First-principles data

formula  symmetry  functional  calculated band-gap energy [eV]
Cl₄FScSn  C2  r2SCAN+rVV10  3.08
O₃Rb₂Ti  Cmce  hybrid DFT (HSE06)  5.67
I₂Pt  P2₁/c  hybrid DFT (HSE06)  1.53
Be₂F₈Hf  I4̄  DD-r2SCANH with spin-orbit coupling  12.45